Computed values

We ran r2SCAN+rVV10 on CaF<sub>4</sub>Sr [Cmc2<sub>1</sub>, no. 36] and found that its volume is 15.5 Å³/atom.

We ran r²SCAN on SnTi<sub>6</sub>Zn [Pm-3, no. 200] and found that its net magnetic moment is 0.00 μB/atom.

We ran HSE on GeSnTe<sub>2</sub> [R3m, no. 160] and found that its theoretical least direct gap is 0.76 eV.

When Sc5Al2O2 [Imma] is calculated with r²SCAN, the bulk modulus is 91 GPa.

We ran HSEsol on Cu<sub>3</sub>S<sub>2</sub>TaTe<sub>2</sub> [Cmm2, no. 35] and found that its theoretical band gap is 1.92 eV.

When NaGaTe2 [I4/mcm] is calculated with Boltzmann equation in r2SCAN, the mean width of the phonons, as a share of their frequency, at 300 K by the Boltzmann equation in r2SCAN is 9.86 %.

We ran HSE06, on the structure from r2SCAN+rVV10 on BNiSe<sub>3</sub> [C2/m, no. 12] and found that its electronic permittivity in HSE06 is 15.78.

We ran optB86b-vdW on Ge<sub>2</sub>LiN<sub>3</sub> [Cmc2<sub>1</sub>, no. 36] and found that its volume is 11.2 Å³/atom.

When Ga<sub>2</sub>S<sub>2</sub>Te [I4<sub>1</sub>md, no. 109] is calculated with r2SCAN+rVV10, the formation energy is -0.69 eV/atom.

We ran r2SCAN+rVV10 on Co<sub>6</sub>Fe [C2/m, no. 12] and found that its formation energy is -0.06 eV/atom.

When BaO<sub>2</sub>Sr [R-3m, no. 166] is calculated with HSE, the lattice thermal conductivity along a at 300 K by the Boltzmann equation in HSE06 is 3.65 W/(m K), the lattice thermal conductivity along b at 300 K by the Boltzmann equation in HSE06 is 3.65 W/(m K), the lattice thermal conductivity along c at 300 K by the Boltzmann equation in HSE06 is 3.60 W/(m K), the free path beyond which half of the heat is carried at 300 K by the Boltzmann equation in HSE06 is 10.5 nm, the mean lattice thermal conductivity with one isotope of each element at 300 K by the Boltzmann equation in HSE06 is 3.64 W/(m K) and the share of the heat-carrying phonons' scattering that is by four-phonon collisions at 300 K by the Boltzmann equation in HSE06 is 13.6 %.

We ran r2SCAN+rVV10 on orthorhombic GdO<sub>3</sub>Ti and found that its volume is 11.6 Å³/atom.

When indium monosulfide [Pnnm, no. 58] is calculated with HSE06 with spin-orbit coupling where it matters, averaged at 300 K, over all directions, the mean hole mass in HSE06 is 0.58 mₑ.

We ran HSE on enargite AsCu<sub>3</sub>S<sub>4</sub> and found that its lattice thermal conductivity in its best direction at 300 K by the Boltzmann equation in HSE06 is 4.35 W/(m K).

When Ca2P2Se6 [P21/c] is calculated with derived from AMSET without the carriers' screening of phonons (r2SCAN's bands fitted to HSE06's, with spin-orbit coupling), and from the phonons' Boltzmann equation (r2SCAN), the peak figure of merit with electrons at 600 K for the lattice scaled from 300 K is 0.4522.

We ran r²SCAN on C<sub>7</sub>Mo<sub>2</sub>Sc<sub>5</sub> [Cmmm, no. 65] and found that its density is 4.73 g/cm³, its energy above competing phases is -23 meV/atom, its cohesive energy is 6.61 eV/atom and its states at Fermi level is 0.20 per eV per atom.